r2SCAN+rVV10 on rescaled r2SCAN geometries run on Rh (Fm-3m, cubic), C at a vacancy trap site, exposed to CH4 and H2 at 1 bar each, equilibrium vacancy population, compound formation suppressed (remark: not checked against measurements) finished: log10 of the carbon solubility (atoms per host atom) at 100 °C = -38.4, log10 of the carbon solubility (atoms per host atom) at 400 °C = -18.6, log10 of the carbon solubility (atoms per host atom) at 800 °C = -9.2